Relaxed structures from a DFT study of these cases:
- P on Si's site with added H near the interface of SiO2 on Si(001) (model 3)
- P on Si's site near the interface of SiO2 on Si(001) (model 3)

They can include metastable forms and reference structures, such as a clean host or a free molecule. Learned potentials proposed many of the starting structures, and made any amorphous part.

A periodic cell (H6O69PSi132, net moment 1 μB), relaxed in HSE06:
208
Lattice="10.8886 0 0 0 10.8886 0 0.5359 0.1607 30.0152" pbc="T T T"
O 2.823 8.183 0.195
O 8.319 2.705 0.293
Si 1.67 7.091 0.645
Si 1.297 1.277 0.75
Si 4.417 4.116 0.66
Si 3.94 9.306 0.667
Si 7.252 1.559 0.811
Si 7.471 7.379 0.827
Si 9.16 9.107 0.791
Si 9.435 3.77 0.874
Si 2.838 5.412 1.888
Si 2.829 0.018 2.01
Si 8.332 5.513 2.02
Si 0.105 8.201 2.01
Si 5.585 8.206 1.987
Si 5.678 2.769 2.089
Si 8.307 10.847 2.139
Si 0.049 2.608 2.208
Si 1.498 4.081 3.348
Si 4.228 6.762 3.308
Si 4.229 1.381 3.358
Si 6.985 4.157 3.443
Si 9.724 6.788 3.415
Si 1.465 9.558 3.395
Si 6.848 9.565 3.443
Si 9.635 1.269 3.563
Si 2.86 2.735 4.718
Si 2.86 8.148 4.687
Si 8.285 8.165 4.718
Si 5.537 0.04 4.792
Si 8.296 2.737 4.808
Si 0.173 5.428 4.763
Si 5.562 5.466 4.759
Si 0.15 10.844 4.85
Si 1.508 1.375 6.117
Si 6.915 1.377 6.147
Si 4.21 4.091 6.101
Si 9.692 4.088 6.135
Si 1.514 6.805 6.104
Si 6.935 6.824 6.11
Si 4.194 9.52 6.1
Si 9.631 9.492 6.137
Si 0.146 2.717 7.481
Si 5.561 2.743 7.468
Si 8.295 5.45 7.456
Si 2.862 5.45 7.465
Si 11.012 8.148 7.462
Si 5.572 8.178 7.468
Si 2.845 10.884 7.454
Si 8.296 10.888 7.48
Si 4.203 1.369 8.79
Si 9.652 1.365 8.837
Si 1.506 4.081 8.818
Si 6.946 4.085 8.815
Si 4.214 6.819 8.831
Si 9.679 6.773 8.831
Si 1.478 9.521 8.804
Si 6.904 9.561 8.849
Si 5.602 5.457 10.146
P 8.29 8.149 10.102
Si 2.874 2.723 10.151
Si 8.286 2.729 10.188
Si 11.034 5.414 10.164
Si 2.836 8.183 10.17
Si 5.536 10.941 10.163
Si 11.009 10.866 10.151
Si 1.513 1.347 11.496
Si 6.864 1.407 11.539
Si 4.25 4.088 11.517
Si 9.678 4.081 11.532
Si 1.507 6.763 11.509
Si 6.973 6.827 11.498
Si 9.607 9.476 11.464
Si 4.175 9.597 11.508
Si 11.061 2.701 12.826
Si 10.943 8.067 12.792
Si 5.586 8.241 12.766
Si 8.189 10.823 12.764
Si 2.915 5.442 12.862
Si 8.336 5.466 12.876
Si 2.84 10.929 12.923
Si 5.55 2.779 12.964
Si 9.603 1.289 14.008
Si 1.413 9.438 14.082
Si 1.563 4.048 14.189
Si 4.297 6.884 14.154
Si 6.875 9.522 14.229
Si 6.959 4.176 14.293
Si 9.652 6.793 14.307
Si 4.189 1.413 14.355
Si 8.371 2.667 15.446
Si 10.869 10.742 15.351
Si 11.099 5.384 15.536
Si 2.815 8.168 15.454
Si 5.763 5.762 15.62
Si 8.236 8.183 15.614
Si 5.569 10.901 15.639
Si 3.03 2.973 15.729
O 1.034 0.86 16.099
Si 10.092 3.64 16.707
Si 4.206 4.631 16.827
Si 1.782 6.562 16.833
Si 3.993 9.619 16.845
Si 7.257 1.163 16.866
Si 9.378 9.755 16.858
Si 0.798 2.011 17.211
O 2.312 2.605 17.21
Si 6.897 7.128 17.242
O 3.004 5.616 17.376
O 8.336 10.921 17.377
H 3.076 10.55 17.556
O 5.009 4.026 18.106
H 9.648 4.035 18.055
O 1.051 7.22 18.129
O 6.748 2.024 18.155
O 9.969 8.995 18.184
Si 5.357 8.536 18.363
O 11.168 1.268 18.548
Si 6.3 3.414 18.846
O 7.544 4.462 18.89
O 9.551 6.445 18.924
Si 10.607 7.684 18.902
Si 7.98 6.022 19.118
O 5.96 9.821 19.212
O 4.76 7.52 19.516
Si 10.907 1.25 20.137
O 5.829 3.11 20.343
O 11.052 8.136 20.388
O 9.324 1.187 20.519
O 4.66 0.783 20.74
O 0.664 2.601 20.705
O 7.73 6.307 20.712
Si 5.644 10.396 20.698
O 0.691 10.775 20.713
O 3.254 2.953 21.015
Si 4.569 7.665 21.124
Si 4.717 2.332 21.209
Si 10.93 9.431 21.347
O 7.036 10.877 21.335
O 1.596 4.953 21.438
O 3.053 7.244 21.482
O 4.916 9.2 21.52
Si 8.59 0.23 21.613
Si 1.788 3.335 21.589
O 9.348 9.692 21.59
O 5.542 6.698 21.966
Si 7.028 6.108 22.165
Si 2.341 6.072 22.337
O 6.971 4.553 22.631
O 5.228 2.506 22.736
O 0.771 9.158 22.75
O 8.739 0.894 23.069
O 1.547 2.803 23.09
O 3.481 5.254 23.14
O 1.357 6.713 23.436
O 7.748 6.939 23.357
Si 6.205 3.481 23.583
H 1.983 3.223 23.835
Si 0.671 8.082 23.945
O 10.034 7.756 24.277
O 7.221 2.547 24.416
Si 8.094 1.191 24.509
O 5.328 4.309 24.664
Si 3.929 5.102 24.672
Si 8.597 7.216 24.708
O 7.181 10.807 24.967
O 2.744 4.213 25.342
O 1.376 8.668 25.254
O 4.089 6.549 25.351
O 9.327 1.446 25.523
O 8.748 5.825 25.538
O 7.947 8.363 25.66
O 5.438 8.822 25.77
H 2.854 10.606 25.918
Si 6.883 9.55 25.953
O 0.768 2.682 26.192
Si 2.146 9.436 26.447
Si 4.544 7.643 26.452
Si 2.043 3.562 26.644
Si 10.159 2.229 26.655
O 9.363 3.608 26.996
Si 8.984 5.189 27.008
O 3.228 8.368 27.056
O 3.139 2.62 27.359
O 5.323 4.136 27.449
O 6.931 10.168 27.458
O 1.634 4.762 27.633
O 5.391 6.819 27.571
O 1.081 9.938 27.562
O 10.199 6.015 27.721
O 5.38 1.433 27.789
O 7.615 5.375 27.84
O 10.344 1.169 27.874
Si 4.585 2.814 28.045
Si 6.035 5.437 28.126
Si 6.16 0.216 28.533
Si 0.583 5.513 28.597
Si 11.029 10.762 28.587
O 9.935 9.747 29.232
O 1.386 6.703 29.338
O 5.111 10.178 29.348
H 7.726 7.291 29.41
O 7.218 0.912 29.528
O 4.421 3.124 29.626
O 10.901 4.447 29.655
O 5.788 5.346 29.732
H 2.397 2.395 29.814
O 0.985 0.359 29.87

A periodic cell (H6O69PSi132, charge -1), relaxed in HSE06:
208
Lattice="10.8886 0 0 0 10.8886 0 0.5359 0.1607 30.0152" pbc="T T T"
O 2.822 8.182 0.204
O 8.318 2.702 0.304
Si 4.422 4.117 0.68
Si 1.672 7.09 0.668
Si 3.939 9.303 0.688
Si 1.302 1.28 0.772
Si 7.252 1.559 0.834
Si 7.475 7.38 0.848
Si 9.164 9.109 0.814
Si 9.434 3.767 0.894
Si 2.841 5.41 1.907
Si 2.828 0.015 2.032
Si 8.335 5.512 2.04
Si 0.107 8.199 2.032
Si 5.586 8.206 2.006
Si 5.68 2.77 2.111
Si 0.044 2.601 2.228
Si 8.306 10.846 2.16
Si 4.231 6.761 3.33
Si 4.229 1.381 3.379
Si 1.498 4.076 3.365
Si 9.726 6.786 3.438
Si 1.464 9.556 3.419
Si 6.987 4.16 3.466
Si 6.847 9.564 3.465
Si 9.632 1.266 3.588
Si 2.86 2.733 4.737
Si 2.862 8.146 4.706
Si 8.285 8.164 4.737
Si 5.537 0.04 4.809
Si 8.296 2.737 4.828
Si 0.176 5.424 4.778
Si 5.564 5.469 4.78
Si 0.147 10.84 4.872
Si 1.507 1.373 6.134
Si 4.21 4.092 6.117
Si 1.514 6.802 6.12
Si 6.937 6.827 6.135
Si 4.197 9.518 6.117
Si 6.915 1.374 6.165
Si 9.694 4.088 6.152
Si 9.629 9.488 6.161
Si 0.145 2.716 7.49
Si 5.561 2.743 7.474
Si 2.864 5.45 7.475
Si 8.303 5.45 7.466
Si 11.012 8.139 7.471
Si 5.574 8.185 7.483
Si 2.846 10.881 7.462
Si 8.29 10.886 7.493
Si 4.2 1.371 8.792
Si 9.65 1.363 8.844
Si 1.51 4.077 8.823
Si 6.949 4.085 8.819
Si 4.216 6.82 8.838
Si 9.692 6.76 8.849
Si 1.476 9.518 8.807
Si 6.893 9.573 8.871
Si 2.876 2.722 10.142
Si 5.606 5.457 10.139
P 8.293 8.147 10.085
Si 11.007 10.862 10.144
Si 5.525 0.064 10.159
Si 8.285 2.728 10.185
Si 11.043 5.404 10.16
Si 2.834 8.183 10.166
Si 1.513 1.343 11.483
Si 6.858 1.411 11.535
Si 4.253 4.086 11.504
Si 9.681 4.079 11.524
Si 1.509 6.757 11.504
Si 6.979 6.83 11.485
Si 9.604 9.47 11.451
Si 4.17 9.603 11.5
Si 5.589 8.244 12.738
Si 8.188 10.818 12.738
Si 11.063 2.697 12.805
Si 2.922 5.439 12.843
Si 10.94 8.065 12.769
Si 5.546 2.782 12.949
Si 8.338 5.469 12.853
Si 2.836 10.93 12.907
Si 9.604 1.283 13.984
Si 4.301 6.888 14.129
Si 1.408 9.438 14.062
Si 1.567 4.044 14.165
Si 6.872 9.523 14.206
Si 4.184 1.414 14.337
Si 6.96 4.179 14.27
Si 9.652 6.792 14.286
Si 10.863 10.738 15.329
Si 8.37 2.664 15.414
Si 2.815 8.168 15.428
Si 11.102 5.383 15.507
Si 5.761 5.762 15.596
Si 8.23 8.18 15.59
Si 5.569 10.902 15.616
Si 3.027 2.973 15.709
O 1.022 0.841 16.108
Si 10.087 3.642 16.676
Si 7.258 1.165 16.839
Si 4.204 4.633 16.803
Si 1.782 6.562 16.805
Si 3.993 9.617 16.822
Si 9.368 9.752 16.831
Si 0.79 2.015 17.192
O 2.306 2.605 17.193
Si 6.893 7.127 17.222
O 3.003 5.618 17.361
O 8.333 10.921 17.363
H 3.081 10.544 17.546
H 9.643 4.037 18.025
O 6.75 2.026 18.135
O 5.007 4.032 18.09
O 1.048 7.217 18.107
O 9.962 8.996 18.166
Si 5.355 8.532 18.343
O 11.167 1.299 18.552
Si 6.297 3.415 18.822
O 7.54 4.463 18.889
O 9.549 6.446 18.917
Si 10.605 7.685 18.875
Si 7.976 6.026 19.101
O 5.96 9.814 19.205
O 4.758 7.521 19.508
Si 10.902 1.258 20.133
O 5.823 3.106 20.323
O 11.053 8.137 20.366
O 9.318 1.19 20.521
O 4.657 0.78 20.734
O 0.653 2.598 20.735
O 7.732 6.31 20.704
Si 5.642 10.393 20.685
O 0.683 10.777 20.702
O 3.25 2.948 21.012
Si 4.571 7.664 21.113
Si 4.717 2.33 21.193
Si 10.925 9.428 21.324
O 7.03 10.877 21.331
O 1.598 4.952 21.444
O 3.056 7.241 21.482
O 4.915 9.2 21.516
Si 8.585 0.225 21.606
Si 1.79 3.333 21.597
O 9.342 9.686 21.573
O 5.544 6.7 21.962
Si 7.032 6.111 22.155
Si 2.343 6.074 22.338
O 6.973 4.555 22.625
O 5.23 2.508 22.721
O 0.763 9.156 22.732
O 8.737 0.874 23.07
O 1.564 2.812 23.105
O 3.478 5.256 23.148
O 1.354 6.718 23.433
O 7.752 6.936 23.355
Si 6.205 3.48 23.572
H 2 3.244 23.843
Si 0.668 8.09 23.935
O 10.033 7.765 24.279
O 7.223 2.544 24.402
Si 8.096 1.188 24.508
O 5.329 4.302 24.658
Si 3.933 5.099 24.678
Si 8.597 7.219 24.708
O 7.179 10.811 24.979
O 1.382 8.684 25.237
O 2.748 4.214 25.353
O 4.099 6.547 25.355
O 9.33 1.454 25.516
O 8.756 5.831 25.541
O 7.943 8.365 25.659
O 5.436 8.824 25.785
H 2.86 10.606 25.935
Si 6.881 9.553 25.967
O 0.77 2.685 26.202
Si 2.141 9.436 26.449
Si 4.543 7.641 26.462
Si 10.159 2.231 26.658
Si 2.046 3.564 26.658
O 9.361 3.61 26.993
Si 8.987 5.193 27.014
O 3.217 8.359 27.052
O 3.143 2.621 27.369
O 5.325 4.135 27.454
O 6.931 10.169 27.471
O 1.634 4.764 27.643
O 5.386 6.817 27.581
O 1.066 9.932 27.553
O 10.203 6.013 27.728
O 5.38 1.43 27.798
O 7.614 5.38 27.836
O 10.337 1.164 27.87
Si 4.59 2.814 28.059
Si 6.036 5.436 28.139
Si 6.159 0.215 28.552
Si 0.583 5.511 28.616
Si 11.031 10.765 28.594
O 9.944 9.755 29.251
O 1.387 6.698 29.355
H 7.732 7.294 29.43
O 5.108 10.174 29.36
O 7.216 0.916 29.542
O 4.432 3.127 29.636
O 10.893 4.439 29.662
O 5.793 5.343 29.741
O 1.012 0.377 29.849
H 2.412 2.415 29.859

A periodic cell (H7O69PSi132), relaxed in r2SCAN:
209
Lattice="10.8886 0 0 0 10.8886 0 0.5359 0.1607 30.0152" pbc="T T T"
O 2.82 8.198 0.15
O 8.327 2.711 0.244
Si 4.417 4.115 0.638
Si 1.668 7.104 0.606
Si 3.94 9.32 0.624
Si 1.298 1.295 0.717
Si 7.259 1.569 0.778
Si 9.441 3.782 0.831
Si 7.47 7.388 0.774
Si 9.156 9.112 0.758
Si 2.833 5.417 1.852
Si 5.59 8.219 1.939
Si 2.842 0.041 1.97
Si 8.334 5.524 1.975
Si 0.105 8.21 1.975
Si 5.692 2.781 2.066
Si 8.314 10.862 2.111
Si 0.052 2.625 2.174
Si 4.239 1.392 3.33
Si 1.498 4.091 3.32
Si 4.245 6.769 3.263
Si 1.47 9.572 3.349
Si 6.999 4.169 3.419
Si 9.725 6.795 3.383
Si 6.851 9.573 3.41
Si 9.639 1.296 3.537
Si 2.876 8.158 4.633
Si 2.868 2.746 4.692
Si 0.168 5.43 4.738
Si 5.58 5.484 4.738
Si 8.28 8.169 4.694
Si 5.548 0.051 4.767
Si 8.313 2.767 4.806
Si 0.154 10.857 4.812
Si 1.54 6.808 6.043
Si 1.513 1.381 6.086
Si 6.925 1.391 6.13
Si 4.228 4.098 6.076
Si 6.963 6.821 6.115
Si 4.19 9.53 6.064
Si 9.64 9.496 6.098
Si 9.683 4.135 6.158
Si 2.863 5.446 7.441
Si 0.177 8.168 7.385
Si 5.553 8.17 7.436
Si 2.86 10.903 7.437
Si 0.141 2.713 7.456
Si 5.59 2.771 7.467
Si 8.384 5.569 7.544
Si 8.296 10.88 7.47
Si 4.221 1.385 8.778
Si 9.647 1.37 8.83
Si 1.529 4.04 8.796
Si 6.98 4.135 8.8
Si 4.203 6.817 8.821
Si 1.489 9.538 8.77
Si 6.856 9.563 8.824
Si 9.854 6.972 8.999
H 10.62 7.926 10.059
P 8.158 8.193 10.141
Si 10.998 10.856 10.146
Si 2.879 2.703 10.168
Si 8.277 2.736 10.189
Si 0.187 5.345 10.171
Si 5.584 5.449 10.155
Si 2.814 8.175 10.168
Si 5.521 10.942 10.179
Si 9.594 9.444 11.445
Si 1.491 1.338 11.513
Si 6.87 1.402 11.549
Si 4.242 4.08 11.541
Si 9.677 4.066 11.547
Si 1.502 6.737 11.521
Si 6.91 6.834 11.534
Si 4.157 9.581 11.522
Si 10.932 8.048 12.805
Si 5.549 8.237 12.831
Si 8.198 10.82 12.782
Si 11.047 2.692 12.873
Si 2.913 5.44 12.899
Si 8.326 5.469 12.896
Si 2.823 10.918 12.949
Si 5.553 2.769 12.987
Si 9.583 1.284 14.056
Si 1.394 9.42 14.107
Si 1.556 4.046 14.23
Si 4.275 6.876 14.215
Si 6.959 4.17 14.325
Si 9.649 6.789 14.34
Si 6.875 9.53 14.258
Si 4.185 1.407 14.379
Si 10.867 10.736 15.386
Si 8.365 2.667 15.507
Si 2.791 8.167 15.504
Si 11.088 5.378 15.591
Si 8.245 8.195 15.645
Si 5.762 5.754 15.661
Si 5.561 10.9 15.677
Si 3.036 2.97 15.763
O 1.056 0.87 16.086
Si 10.095 3.627 16.773
Si 7.248 1.155 16.918
Si 4.207 4.627 16.873
Si 1.775 6.559 16.886
Si 3.976 9.623 16.881
Si 9.387 9.758 16.913
Si 0.811 1.991 17.232
O 2.325 2.593 17.251
Si 6.9 7.133 17.261
O 3.001 5.611 17.424
O 8.333 10.916 17.433
H 3.068 10.555 17.607
H 9.678 3.999 18.138
O 6.737 2.004 18.216
O 4.994 4.012 18.161
O 1.06 7.218 18.192
O 9.966 8.995 18.247
Si 5.355 8.533 18.38
O 11.186 1.195 18.545
Si 6.297 3.407 18.89
O 7.54 4.458 18.908
O 9.552 6.429 18.944
Si 10.604 7.674 18.953
Si 7.974 6.022 19.131
O 5.965 9.817 19.232
O 4.751 7.51 19.526
Si 10.915 1.214 20.134
O 5.844 3.113 20.396
O 9.325 1.154 20.499
O 11.034 8.106 20.452
O 0.668 2.58 20.678
O 7.714 6.322 20.722
Si 5.646 10.388 20.722
O 0.699 10.752 20.743
O 4.664 0.779 20.77
O 3.256 2.947 21.025
Si 4.551 7.654 21.134
Si 4.719 2.329 21.244
O 1.586 4.946 21.408
Si 10.935 9.417 21.397
O 7.038 10.865 21.363
O 3.027 7.249 21.486
O 4.915 9.186 21.538
Si 8.594 0.232 21.628
Si 1.779 3.327 21.574
O 9.356 9.693 21.657
O 5.508 6.664 21.972
Si 7.006 6.101 22.171
Si 2.326 6.055 22.324
O 6.987 4.542 22.632
O 5.218 2.505 22.778
O 0.799 9.148 22.792
O 8.743 0.956 23.056
O 1.518 2.807 23.079
O 3.475 5.234 23.117
O 1.34 6.673 23.438
O 7.703 6.955 23.361
Si 6.211 3.49 23.603
H 1.97 3.22 23.822
Si 0.665 8.043 23.962
O 10.015 7.733 24.248
Si 8.098 1.202 24.509
O 7.219 2.56 24.456
O 5.347 4.356 24.665
Si 3.926 5.113 24.654
Si 8.578 7.207 24.7
O 7.191 10.797 24.927
O 2.756 4.2 25.32
O 4.053 6.57 25.328
O 1.351 8.588 25.3
O 9.331 1.427 25.531
O 8.723 5.803 25.513
O 7.954 8.354 25.669
O 5.439 8.829 25.731
H 2.821 10.578 25.842
Si 6.888 9.549 25.927
O 0.768 2.687 26.17
Si 4.546 7.656 26.428
Si 2.142 9.423 26.438
Si 2.047 3.562 26.624
Si 10.164 2.232 26.651
O 9.361 3.606 26.988
Si 8.978 5.186 26.99
O 3.248 8.391 27.064
O 3.133 2.611 27.347
O 5.304 4.149 27.423
O 6.944 10.173 27.43
O 5.406 6.83 27.536
O 1.647 4.78 27.597
O 1.096 9.957 27.555
O 5.395 1.442 27.737
O 10.198 6.028 27.68
O 7.615 5.366 27.834
O 10.358 1.191 27.886
Si 4.587 2.813 28.02
Si 6.032 5.443 28.104
Si 6.165 0.224 28.495
Si 0.586 5.53 28.556
Si 11.033 10.769 28.58
O 9.926 9.75 29.195
O 1.381 6.729 29.293
O 5.1 10.188 29.295
H 7.726 7.312 29.354
O 7.22 0.918 29.496
O 4.441 3.103 29.609
O 10.909 4.452 29.609
H 2.356 2.405 29.746
O 5.775 5.358 29.71
O 0.98 0.341 29.881

A periodic cell (H7O69PSi132), relaxed in r2SCAN:
209
Lattice="10.8886 0 0 0 10.8886 0 0.5359 0.1607 30.0152" pbc="T T T"
O 2.816 8.193 0.149
O 8.321 2.708 0.243
Si 4.403 4.109 0.633
Si 1.661 7.102 0.604
Si 3.936 9.316 0.623
Si 1.291 1.289 0.715
Si 9.147 9.104 0.747
Si 7.251 1.565 0.772
Si 9.436 3.777 0.829
Si 7.459 7.384 0.766
Si 2.822 5.412 1.848
Si 5.583 8.213 1.94
Si 2.836 0.038 1.968
Si 8.328 5.524 1.965
Si 0.098 8.21 1.97
Si 5.679 2.775 2.057
Si 8.304 10.85 2.098
Si 0.047 2.621 2.174
Si 4.231 1.388 3.33
Si 1.492 4.088 3.323
Si 4.229 6.766 3.26
Si 1.463 9.572 3.348
Si 6.987 4.172 3.397
Si 9.72 6.792 3.377
Si 6.843 9.57 3.41
Si 9.633 1.274 3.521
Si 2.865 8.158 4.634
Si 2.858 2.74 4.696
Si 0.172 5.439 4.739
Si 5.56 5.472 4.726
Si 8.284 8.171 4.688
Si 5.54 0.049 4.767
Si 8.297 2.751 4.759
Si 0.146 10.849 4.816
Si 1.504 1.376 6.095
Si 6.918 1.409 6.11
Si 4.21 4.096 6.081
Si 9.688 4.085 6.104
Si 1.538 6.818 6.064
Si 6.934 6.829 6.084
Si 4.183 9.525 6.066
Si 9.631 9.495 6.111
Si 8.284 5.435 7.437
Si 0.145 8.149 7.43
Si 5.549 8.173 7.445
Si 2.84 10.884 7.446
Si 8.291 10.912 7.447
Si 0.139 2.718 7.47
Si 5.562 2.753 7.46
Si 2.867 5.458 7.453
Si 4.198 1.376 8.787
Si 9.653 1.365 8.84
Si 1.507 4.082 8.81
Si 6.932 4.098 8.828
Si 9.713 6.74 8.772
Si 4.224 6.809 8.84
Si 1.477 9.524 8.811
Si 6.864 9.598 8.784
H 9.374 9.258 8.933
P 8.531 8.398 9.876
Si 2.888 2.746 10.174
Si 8.288 2.735 10.196
Si 11.025 5.4 10.186
Si 5.64 5.5 10.202
Si 2.843 8.184 10.179
Si 5.519 10.934 10.183
Si 11.04 10.9 10.191
Si 1.532 1.372 11.529
Si 6.871 1.402 11.549
Si 4.269 4.113 11.536
Si 1.504 6.767 11.521
Si 7.07 6.917 11.454
Si 9.655 9.525 11.528
Si 4.183 9.575 11.546
Si 9.662 4.081 11.571
Si 10.945 8.059 12.84
Si 5.608 8.203 12.791
Si 8.186 10.829 12.818
Si 11.057 2.707 12.874
Si 2.913 5.449 12.897
Si 8.3 5.48 12.9
Si 5.561 2.78 12.991
Si 2.847 10.925 12.959
Si 9.595 1.296 14.066
Si 1.417 9.431 14.124
Si 1.562 4.057 14.237
Si 4.292 6.895 14.196
Si 6.973 4.168 14.338
Si 9.648 6.774 14.343
Si 6.868 9.512 14.265
Si 4.202 1.412 14.388
Si 10.878 10.742 15.394
Si 8.373 2.669 15.525
Si 2.811 8.17 15.51
Si 11.096 5.385 15.603
Si 8.259 8.194 15.649
Si 5.764 5.758 15.653
Si 5.574 10.9 15.685
Si 3.047 2.974 15.767
O 1.065 0.878 16.092
Si 10.106 3.631 16.785
Si 7.261 1.15 16.929
Si 4.216 4.633 16.873
Si 1.787 6.564 16.892
Si 3.987 9.628 16.89
Si 9.398 9.757 16.918
Si 0.822 1.997 17.239
O 2.336 2.598 17.256
Si 6.907 7.132 17.26
O 3.011 5.613 17.431
O 8.343 10.909 17.446
H 3.077 10.557 17.617
O 6.746 2 18.226
O 5.008 4.015 18.155
H 9.695 4.002 18.151
O 1.073 7.22 18.203
O 9.983 8.997 18.252
Si 5.367 8.534 18.382
O 11.197 1.195 18.549
Si 6.306 3.408 18.89
O 7.552 4.456 18.911
O 9.559 6.432 18.948
Si 10.614 7.674 18.959
Si 7.981 6.022 19.131
O 5.979 9.816 19.237
O 4.761 7.511 19.527
Si 10.919 1.215 20.137
O 5.845 3.12 20.397
O 9.329 1.154 20.499
O 11.039 8.105 20.46
O 0.668 2.582 20.681
O 7.717 6.321 20.722
Si 5.65 10.391 20.723
O 0.701 10.753 20.75
O 4.668 0.783 20.764
O 3.257 2.948 21.023
Si 4.556 7.658 21.134
Si 4.721 2.332 21.241
O 1.587 4.949 21.407
Si 10.936 9.418 21.402
O 7.039 10.87 21.371
O 3.031 7.252 21.484
O 4.916 9.191 21.539
Si 8.597 0.233 21.628
Si 1.781 3.329 21.574
O 9.357 9.693 21.658
O 5.512 6.67 21.976
Si 7.009 6.103 22.17
Si 2.33 6.058 22.321
O 6.986 4.544 22.634
O 5.218 2.506 22.776
O 0.796 9.15 22.8
O 8.749 0.956 23.058
O 1.521 2.812 23.079
O 3.479 5.235 23.113
O 1.347 6.676 23.439
O 7.709 6.955 23.36
Si 6.21 3.49 23.602
H 1.974 3.227 23.821
Si 0.668 8.042 23.965
O 10.02 7.723 24.258
Si 8.096 1.2 24.507
O 7.218 2.559 24.454
O 5.344 4.353 24.666
Si 3.925 5.112 24.651
Si 8.579 7.204 24.701
O 7.188 10.795 24.922
O 2.75 4.202 25.314
O 4.049 6.567 25.328
O 1.353 8.588 25.305
O 9.325 1.422 25.534
O 8.714 5.8 25.516
O 7.955 8.354 25.667
O 5.439 8.823 25.725
H 2.824 10.578 25.845
Si 6.886 9.547 25.922
O 0.761 2.686 26.163
Si 4.545 7.653 26.425
Si 2.145 9.423 26.44
Si 10.161 2.229 26.65
Si 2.041 3.561 26.617
O 9.357 3.602 26.99
Si 8.971 5.181 26.991
O 3.252 8.391 27.066
O 3.126 2.608 27.337
O 5.299 4.144 27.421
O 6.937 10.171 27.425
O 5.406 6.826 27.533
O 1.641 4.777 27.594
O 1.103 9.958 27.56
O 5.383 1.437 27.735
O 10.191 6.024 27.683
O 7.61 5.357 27.839
O 10.36 1.19 27.885
Si 4.577 2.81 28.014
Si 6.026 5.438 28.103
Si 6.158 0.221 28.49
Si 0.581 5.525 28.554
Si 11.03 10.766 28.579
O 9.92 9.742 29.184
O 1.375 6.727 29.29
H 7.708 7.308 29.347
O 5.098 10.183 29.296
O 7.215 0.918 29.488
O 4.424 3.102 29.602
O 10.908 4.447 29.61
H 2.348 2.391 29.736
O 5.764 5.353 29.708
O 0.963 0.334 29.891
